transition-state theory on ωB97M-V//r2SCAN+rVV10 run on amorphous HfO2 with 6.7 OH per nm², trimethylindium adsorbed on a full inhibitor layer of aniline (bound by aniline + OH* → C6H6N* + H2O; 4.2 per nm²), 1.19 nm² cell, gas at 10 Pa (remark: not checked against measurements; one patch of a glass that a learned potential made; with estimated vibrations) finished: log10 of the equilibrium fractional coverage by the intact molecule, ignoring reactions (250 °C) = -6.2
transition-state theory on optB88-vdW//r2SCAN+rVV10 run on bare TiN(100) slab, MoCl5 adsorbed on a full inhibitor layer of butanoic acid (bound by nPrCOOH → C4H7O2* + ½ H2; 5.6 per nm²), 1.78 nm² surface unit cell, gas-phase pressure of 10 Pa (remark: not checked against measurements; each molecule is taken to wait as the bound ion; the adsorbed precursor is ionized, so this holds only at about one per cell; with estimated vibrations) finished: log10 of the equilibrium fractional coverage by the intact molecule, ignoring reactions (400 °C) = -1.8
transition-state theory on r2SCAN+rVV10 run on bare copper(111), trichloro(cyclopentadienyl)hafnium adsorbed on a full inhibitor layer of acetic acid (bound by AcOH → C2H3O2* + ½ H2; 6.7 per nm²), 1.48 nm² surface unit cell, gas-phase pressure of 10 Pa (remark: not checked against measurements; with estimated vibrations) finished: log10 of the equilibrium fractional coverage by the intact molecule, ignoring reactions (250 °C) = -10.6
transition-state theory on r2SCAN+rVV10 run on methylated a-SiO2 representing SiOCH, with surface densities of 2.8 nm⁻² for Si-CH3 and 1.4 nm⁻² for OH, bis(ethylcyclopentadienyl)ruthenium adsorbed on a full inhibitor layer of (3-aminopropyl)triethoxysilane (bound by APTES + H* → SiC7H18NO2* + C2H6O; 0.7 per nm²), 1.45 nm² surface unit cell, gas-phase pressure of 10 Pa (remark: not checked against measurements; one patch of a glass that a learned potential made; the slab may have a lower form; with estimated vibrations) finished: log10 of the equilibrium fractional coverage by the intact molecule, ignoring reactions (250 °C) = -7.4
transition-state theory on r2SCAN+rVV10 run on bare tungsten(110), H2O adsorbed on a full inhibitor layer of HCOOH (bound by HCOOH → CHO2* + ½ H2; 7.4 per nm²), 1.48 nm² surface unit cell, gas-phase pressure of 10 Pa (remark: this method missed its lab check on layers' densities and losses) finished: log10 of the equilibrium fractional coverage by the intact molecule, ignoring reactions (250 °C) = -5.8
transition-state theory on r2SCAN+rVV10 run on bare Ru(0001), HfCl4 adsorbed on a full inhibitor layer of butyltrihydroxysilane (bound by Si(nBu)(OH)3 → SiC4H11O3* + ½ H2; 5.1 per nm²), less one molecule per cell,, 1.57 nm² cell, gas at 10 Pa (remark: not checked against measurements; it binds more strongly between the inhibitors; the reference layer relaxed to a lower form; with estimated vibrations) finished: log10 of the equilibrium fractional coverage by the intact molecule, ignoring reactions (250 °C) = -9.0
transition-state theory on HSE06-D3(BJ)//r2SCAN+rVV10 run on a-Si3N4 with an areal density of 4.3 per nm² for NH2 and 4.3 per nm² for NH, HfCl4 adsorbed on a full inhibitor layer of phenol (bound by phenol → C6H5O* + H*; 1.7 per nm²), 1.16 nm² surface unit cell, gas-phase pressure of 10 Pa (remark: not checked against measurements; one patch of a glass that a learned potential made; the slab has a lower form; with estimated vibrations) finished: log10 of the equilibrium fractional coverage by the intact molecule, ignoring reactions (250 °C) = 0.0
transition-state theory on optB88-vdW//r2SCAN+rVV10 run on non-crystalline Al2O3 with 7.2 surface OH groups per square nanometer, MoO2Cl2 adsorbed on a full inhibitor layer of butylsilane (bound by SiH3(nBu) + H* → SiC4H11* + H2; 2.7 per nm²), less one molecule per cell,, 1.11 nm² surface unit cell, gas-phase pressure of 10 Pa (remark: not checked against measurements; one patch of a glass that a learned potential made; the slab has a lower form; with estimated vibrations) finished: log10 of the equilibrium fractional coverage by the intact molecule, ignoring reactions (400 °C) = -8.7